{"compound": "AsIRa2", "space_group": "R-3m, #166", "system": "-3% uniaxial deformation along [11-20]", "method": "r²SCAN+D3(BJ)", "total energy per atom referenced to zero strain [meV atom⁻¹]": 4.225, "uniaxial tensile stress (negative in compression) [GPa]": -0.990}
{"compound": "Ag2BaSe4Si", "space_group": "I-42m, #121", "system": "(001) biaxial strain, ε∥ = +1.5%, ε⊥ = 0", "method": "PET-OMAD-S (machine-learned potential)", "total energy per atom referenced to zero strain [meV atom⁻¹]": 4.346, "average of the two in-plane principal stresses (tension taken as positive) [GPa]": 1.771}